{"formula": "Pd₄MgSr₂Sb₃", "sg": "P4̄m2", "xc": "LDA", "density of states within about 0.4 eV of the Fermi level [states/eV per atom]": 0.429}
{"formula": "Ga₂AsSb", "sg": "P3m1", "case": "aluminum atom occupying a gallium lattice site (next to 4 Sb), 1 of 16 replaced", "xc": "r²SCAN50", "calculated widest gap near the Fermi level [eV]": 2.194, "calculated gap between filled and empty levels [eV]": 2.194, "experimental value": "undoped GaAs0.5Sb0.5 (alloy, F-43m): band gap = 0.81 eV"}
{"formula": "Ni₂CoSr", "sg": "R3̄m", "case": "(112̄0) surface, 4.0 Å thin film", "xc": "PBEsol", "mean distance to the nearest neighbour [Å]": 2.396, "distance between the film's outermost nuclei [Å]": 1.972, "shortest distance between two atoms [Å]": 2.234}
{"formula": "Hf5Co2Pt", "sg": "Fmmm", "case": "Cu substituting for Co, 1 in 8", "xc": "r²SCAN+rVV10", "remark": "doubtful: it includes the strain energy of another functional's geometry", "substitution energy [eV]": 0.37}
{"formula": "Pd₃HfSc₂Ge₃", "sg": "Amm2", "xc": "BLYP", "density of states within about 0.4 eV of the Fermi level [states/eV per atom]": 0.555}
{"formula": "ZnCd₅STe₅", "sg": "Pmm2", "case": "neutral cadmium monovacancy (site 3 of 5), calculated in a cell of 24 atoms", "xc": "HSE06", "calculated widest gap near the Fermi level [eV]": 1.726, "calculated gap between filled and empty levels [eV]": 1.726}
{"formula": "W2N3", "sg": "P63/mmc", "case": "sheet, 2 layers", "xc": "LDA", "density of states within about 0.2 eV of the Fermi level [states/eV per atom]": 0.423}
{"formula": "SnAgSiP₃", "sg": "P1", "xc": "HSE06", "volume [Å³/atom]": 21.9}
{"formula": "GaCoFe₂", "sg": "P4/mmm", "xc": "PBEsol+DMFT", "largest lasting moment of a d shell in the paramagnet [μB]": 2.030, "largest instantaneous moment of a d shell [μB]": 2.441}
{"formula": "Co₂RhHf₃", "sg": "Cmmm", "case": "(010) surface, 13.4 Å thin film", "xc": "r2SCAN", "mean distance to the nearest neighbour [Å]": 2.648, "distance between the film's outermost nuclei [Å]": 11.36, "shortest distance between two atoms [Å]": 2.525}
{"formula": "VCa₆O₈", "sg": "I4/mmm", "xc": "optB88-vdW+SOC", "remark": "doubtful: the average over energy may be far from the value at the Fermi level itself, and can even change the other way", "density of states within about 0.4 eV of the Fermi level [states/eV per atom]": 0.271}
{"formula": "AuScBaTe₃", "sg": "Cmcm", "case": "(110) surface, 12.5 Å thin film", "xc": "PBEsol", "remark": "doubtful: the cells may differ in a second way, such as a distortion that only some of them made, so their differences needn't come from the stated change", "calculated smallest direct gap [eV]": 0.919}
{"formula": "AlInAsSb", "sg": "P3m1", "case": "magnesium atom occupying an indium lattice site (next to 1 As and 3 Sb), 1 of 8 replaced", "xc": "PBE0-1/3", "remark": "doubtful", "net spin moment of the cell [μB]": 0.000, "largest spin moment on one atom [μB]": 0.000}
{"formula": "InAg₂Sr₂", "case": "thin film exposing the (101) face, thickness ≈ 9 Å, indices referred to the ordered cell", "xc": "PBEsol", "calculated band gap [eV]": 0.00}
{"formula": "Ga₃NiRh₂", "sg": "P4/mmm", "case": "(110) surface, 8.5 Å thin film", "xc": "PBEsol", "work function [eV]": 4.85}
{"formula": "ZrHf₆CN₆", "sg": "Cm", "case": "oxygen atom occupying a nitrogen lattice site (site 2 of 6), 1 of 18 replaced", "xc": "r2SCAN", "density of states within about 0.4 eV of the Fermi level [states/eV per atom]": 0.270}